DFT (PBEsol) gives a Bi_Pt center (site 4 of 4) in a sheet of Pt₄S₃Se₅ (dopant: Bi, 12.5%) (remark: doubtful) a vacuum work function of 4.88 eV.